| Crystal | Space group | Method | Remark | Energy relative to the composition-weighted average of LaNiRuAl<sub>2</sub> and LaNiFeAl<sub>2</sub> in their P4/nmm forms [meV atom⁻¹] |
|---|---|---|---|---|
| La<sub>4</sub>Ni<sub>4</sub>Fe<sub>3</sub>RuAl<sub>8</sub> | I-42m | SevenNet-l3i5 (machine-learned potential) | doubtful: the cell and its end members may not have kept one structure | 8.160 |